Calculated properties

## La6Pt13In4 in Im-3m
r2SCAN results
electrons per atom (filled shells, In 5s): 1.2
band centre from the Fermi level (filled shells, In 5s): -6.79 eV
electrons per atom (filled shells, In 5p): 2.1
band centre from the Fermi level (filled shells, In 5p): -3.68 eV

## Li4GeRuO6 in C2
r2SCAN results
electrons per atom (filled shells, O 2p): 5.1
band centre from the valence band top (filled shells, O 2p): -4.36 eV

## C16H11Cl2CuN3O2 in P-1
r²SCAN+rVV10 results
electrons per atom (filled shells, Cu 3d): 9.3
band centre from the valence band top (filled shells, Cu 3d): -2.10 eV
electrons per atom (filled shells, C 2p): 2.7
band centre from the valence band top (filled shells, C 2p): -5.30 eV
electrons per atom (filled shells, O 2p): 4.4
band centre from the valence band top (filled shells, O 2p): -4.39 eV

## TiRhPdZn in F-43m
r2SCAN results
electrons per atom (filled shells, Zn 3d): 10
band centre from the Fermi level (filled shells, Zn 3d): -7.47 eV